## diamond (Fd-3m) with 3.12% of the C atoms replaced by N (5.5×10²¹ cm⁻³), neutral dopants in a periodic supercell, lattice constants fixed at the undoped r2SCAN values, 3m site symmetry, without SOC
r2SCAN results
remark: not checked against measurements; other states lie between the host-like edges
calculated change in the band gap on doping (between the host-like band edges): -0.095 eV

## 2H-MoSe$_{2}$ (P63/mmc) with a substitutional S_Se density of 3.2×10²⁰ cm⁻³ (1% of the Se sublattice), neutral dopants periodically arranged in the layered bulk, cell fixed to the undoped r2SCAN+rVV10 one, spin-orbit interaction omitted
r2SCAN on r2SCAN+rVV10 geometries results
remark: the same calculation in HSE06 missed its lab check
calculated change in the band gap on doping (between the host-like band edges): 0.001 eV

## Te-site-doped CdTe (F-43m) with 4.5×10²⁰ As atoms per cm³ (3.12% of that sublattice), periodic impurity array (q = 0), undoped r2SCAN+rVV10 latt. params., w/o SOC
TASK on r2SCAN geometries results
remark: the same calculation in HSE06 missed its lab check
calculated change in the band gap on doping (between the host-like band edges): -0.066 eV

## InN (space group P63mc) with 2.78% Sn occupancy of the In sites (8.9×10²⁰ Sn atoms per cm³), without spin-orbit coupling, periodic arrangement of neutral dopant atoms, undoped bulk r2SCAN cell dimensions
TASK on r2SCAN geometries results
remark: the same calculation in HSE06 missed its lab check
calculated change in the band gap on doping (between the host-like band edges): -0.073 eV

## heavily beryllium-doped 3C-SiC (F-43m, doping concentration 3.0×10²¹ cm⁻³, 6.25% Si-site substitution), neutral dopants in a periodic supercell, lattice constants fixed at the undoped r2SCAN values, -43m site symmetry, without SOC
LAK on r2SCAN geometries results
remark: the same calculation in HSE06 missed its lab check; another form is close in energy, and other methods may prefer it
calculated change in the band gap on doping (between the host-like band edges): -0.043 eV

## 2H-MoS$_{2}$ (P63/mmc) with a substitutional W_Mo density of 7.7×10²⁰ cm⁻³ (4.17% of the Mo sublattice), neutral dopants periodically arranged in the layered bulk, cell fixed to the undoped r2SCAN+rVV10 one, spin-orbit interaction omitted
TASK on r2SCAN+rVV10 geometries results
remark: the same calculation in HSE06 missed its lab check; other states lie between the host-like edges; the band edge that is followed isn't the host's outermost in this method
calculated change in the band gap on doping (between the host-like band edges): 0.009 eV

## BAs (F-43m) with Mg on 6.25% of the B sites (2.3×10²¹ cm⁻³), periodic array of neutral dopants, at the undoped r2SCAN lattice, no spin-orbit coupling
TASK on r2SCAN geometries results
remark: the same calculation in HSE06 missed its lab check
calculated change in the band gap on doping (between the host-like band edges): -0.230 eV

## P63mc phase of GaN incorporating 1.2×10²¹ Mn atoms per cm³ in place of 2.78% of its Ga atoms, neutral dopants in a periodic supercell, lattice constants fixed at the undoped r2SCAN values, 3m site symmetry, without SOC
r2SCAN results
remark: not checked against measurements
calculated change in the band gap on doping (between the host-like band edges): 0.133 eV

## crystalline ZnTe (F-43m) containing 6.25 Al_Zn impurities per hundred Zn sites (1.1×10²¹ cm⁻³), periodic impurity array (q = 0), undoped r2SCAN+rVV10 latt. params., w/o SOC
r2SCAN results
remark: the same calculation in HSE06 missed its lab check
calculated change in the band gap on doping (between the host-like band edges): -0.010 eV

## crystalline AlAs (F-43m) containing 6.25 O_As impurities per hundred As sites (1.4×10²¹ cm⁻³), neutral dopants in a periodic supercell, lattice constants fixed at the undoped r2SCAN values, 3m site symmetry, without SOC
r2SCAN results
remark: not checked against measurements; other states lie between the host-like edges
calculated change in the band gap on doping (between the host-like band edges): 0.152 eV

## P-site-doped AlP (F-43m) with 3.8×10²⁰ C atoms per cm³ (1.56% of that sublattice), without spin-orbit coupling, periodic arrangement of neutral dopant atoms, undoped bulk r2SCAN cell dimensions
LAK on r2SCAN geometries results
remark: the same calculation in HSE06 missed its lab check
calculated change in the band gap on doping (between the host-like band edges): -0.011 eV

## cubic SrTiO$_{3}$ (Pm-3m) doped with Ce on 6.25% of the Ti sites (1.0×10²¹ cm⁻³), without spin-orbit coupling, periodic arrangement of neutral dopant atoms, undoped bulk r2SCAN cell dimensions
HSE06 on r2SCAN geometries results
remark: this method missed its lab check; forms that distort the whole host were lower
calculated change in the band gap on doping (between the host-like band edges): 0.108 eV

## crystalline GaAs (F-43m) containing 6.25 Y_Ga impurities per hundred Ga sites (1.4×10²¹ cm⁻³), without spin-orbit coupling, periodic arrangement of neutral dopant atoms, undoped bulk r2SCAN cell dimensions
HSE06 on r2SCAN geometries results
remark: this method missed its lab check
calculated change in the band gap on doping (between the host-like band edges): 0.225 eV

## crystalline AlP (F-43m) containing 6.25 C_Al impurities per hundred Al sites (1.5×10²¹ cm⁻³), without spin-orbit coupling, periodic arrangement of neutral dopant atoms, undoped bulk r2SCAN cell dimensions
r2SCAN results
remark: not checked against measurements
calculated change in the band gap on doping (between the host-like band edges): -0.066 eV

## ZnSe (F-43m) with Cl on 3.12% of the Se sites (6.9×10²⁰ cm⁻³), periodic array of neutral dopants, at the undoped r2SCAN lattice, no spin-orbit coupling
r2SCAN results
remark: the same calculation in HSE06 missed its lab check
calculated change in the band gap on doping (between the host-like band edges): -0.026 eV

## Ga-site-doped GaSb (F-43m) with 5.5×10²⁰ Tl atoms per cm³ (3.12% of that sublattice), periodic impurity array (q = 0), undoped r2SCAN+rVV10 latt. params., w/o SOC
TASK on r2SCAN geometries results
remark: the same calculation in HSE06 missed its lab check
calculated change in the band gap on doping (between the host-like band edges): -0.037 eV

## crystalline AlAs (F-43m) containing 6.25 Te_As impurities per hundred As sites (1.4×10²¹ cm⁻³), without spin-orbit coupling, periodic arrangement of neutral dopant atoms, undoped bulk r2SCAN cell dimensions
LAK on r2SCAN geometries results
remark: the same calculation in HSE06 missed its lab check
calculated change in the band gap on doping (between the host-like band edges): 0.006 eV

## crystalline ZnTe (F-43m) containing 6.25 Sb_Te impurities per hundred Te sites (1.1×10²¹ cm⁻³), periodic impurity array (q = 0), undoped r2SCAN+rVV10 latt. params., w/o SOC
TASK on r2SCAN geometries results
remark: the same calculation in HSE06 missed its lab check
calculated change in the band gap on doping (between the host-like band edges): -0.131 eV

## R3m InGaZnO$_{4}$ with Sr substituted for 6.25% of the Zn atoms (7.7×10²⁰ cm⁻³), crystalline, Ga and Zn in distinct layers, ordered neutral dopants, lattice constants fixed at pristine r2SCAN values, dopant site symmetry m, SOC neglected
r2SCAN results
remark: the same calculation in HSE06 missed its lab check
calculated change in the band gap on doping (between the host-like band edges): 0.085 eV

## crystalline GaP (F-43m) containing 6.25 Mg_Ga impurities per hundred Ga sites (1.5×10²¹ cm⁻³), without spin-orbit coupling, periodic arrangement of neutral dopant atoms, undoped bulk r2SCAN cell dimensions
TASK on r2SCAN geometries results
remark: the same calculation in HSE06 missed its lab check
calculated change in the band gap on doping (between the host-like band edges): 0.013 eV

## In-site-doped InSb (F-43m) with 9.0×10²⁰ Mg atoms per cm³ (6.25% of that sublattice), periodic impurity array (q = 0), undoped r2SCAN+rVV10 latt. params., w/o SOC
r2SCAN results
remark: the same calculation in HSE06 missed its lab check
calculated change in the band gap on doping (between the host-like band edges): 0.147 eV

## ZnO (space group P63mc) with 1.39% I occupancy of the O sites (5.9×10²⁰ I atoms per cm³), without spin-orbit coupling, periodic arrangement of neutral dopant atoms, undoped bulk r2SCAN cell dimensions
TASK on r2SCAN geometries results
remark: the same calculation in HSE06 missed its lab check
calculated change in the band gap on doping (between the host-like band edges): -0.021 eV

## Al-site-doped AlAs (F-43m) with 3.4×10²⁰ Zn atoms per cm³ (1.56% of that sublattice), without spin-orbit coupling, periodic arrangement of neutral dopant atoms, undoped bulk r2SCAN cell dimensions
r2SCAN results
remark: the same calculation in HSE06 missed its lab check
calculated change in the band gap on doping (between the host-like band edges): -0.048 eV

## AlSb (F-43m) with Mg on 3.12% of the Al sites (5.4×10²⁰ cm⁻³), periodic array of neutral dopants, at the undoped r2SCAN+rVV10 lattice, no spin-orbit coupling
LAK on r2SCAN geometries results
remark: the same calculation in HSE06 missed its lab check
calculated change in the band gap on doping (between the host-like band edges): -0.027 eV

## InP (F-43m) with Sc on 3.12% of the In sites (6.1×10²⁰ cm⁻³), periodic array of neutral dopants, at the undoped r2SCAN+rVV10 lattice, no spin-orbit coupling
LAK on r2SCAN geometries results
remark: the same calculation in HSE06 missed its lab check
calculated change in the band gap on doping (between the host-like band edges): 0.122 eV

## P63mc phase of AlN incorporating 1.3×10²¹ Tl atoms per cm³ in place of 2.78% of its Al atoms, without spin-orbit coupling, periodic arrangement of neutral dopant atoms, undoped bulk r2SCAN cell dimensions
r2SCAN results
remark: the same calculation in HSE06 missed its lab check
calculated change in the band gap on doping (between the host-like band edges): -0.813 eV

## Ga-site-doped GaSb (F-43m) with 2.7×10²⁰ Mg atoms per cm³ (1.56% of that sublattice), periodic impurity array (q = 0), undoped r2SCAN+rVV10 latt. params., w/o SOC
TASK on r2SCAN geometries results
remark: the same calculation in HSE06 missed its lab check
calculated change in the band gap on doping (between the host-like band edges): -0.003 eV

## crystalline AlAs (F-43m) containing 6.25 Se_As impurities per hundred As sites (1.4×10²¹ cm⁻³), without spin-orbit coupling, periodic arrangement of neutral dopant atoms, undoped bulk r2SCAN cell dimensions
TASK on r2SCAN geometries results
remark: the same calculation in HSE06 missed its lab check
calculated change in the band gap on doping (between the host-like band edges): -0.017 eV

## 2H-MoTe2 (P63/mmc) with W on 4.17% of the Mo sites (5.4×10²⁰ cm⁻³), bulk layered crystal, periodic array of neutral dopants, at the undoped r2SCAN+rVV10 lattice, no spin-orbit coupling
r2SCAN on r2SCAN+rVV10 geometries results
remark: the same calculation in HSE06 missed its lab check
calculated change in the band gap on doping (between the host-like band edges): 0.005 eV

## HfS$_{2}$ (P-3m1) with Cl replacing 5.56% of the S atoms, i.e. 1.7×10²¹ Cl atoms per cm³, neutral dopants periodically arranged in the layered bulk, cell fixed to the undoped r2SCAN+rVV10 one, spin-orbit interaction omitted
r2SCAN on r2SCAN+rVV10 geometries results
remark: the same calculation in HSE06 missed its lab check
calculated change in the band gap on doping (between the host-like band edges): 0.124 eV

## As-site-doped AlAs (F-43m) with 3.4×10²⁰ Se atoms per cm³ (1.56% of that sublattice), without spin-orbit coupling, periodic arrangement of neutral dopant atoms, undoped bulk r2SCAN cell dimensions
r2SCAN results
remark: the same calculation in HSE06 missed its lab check
calculated change in the band gap on doping (between the host-like band edges): -0.005 eV

## 2H-MoTe$_{2}$ (P63/mmc) with a substitutional C_Te density of 5.4×10²⁰ cm⁻³ (2.08% of the Te sublattice), neutral dopants periodically arranged in the layered bulk, cell fixed to the undoped r2SCAN+rVV10 one, spin-orbit interaction omitted
r2SCAN on r2SCAN+rVV10 geometries results
remark: not checked against measurements; other states lie between the host-like edges
calculated change in the band gap on doping (between the host-like band edges): 0.096 eV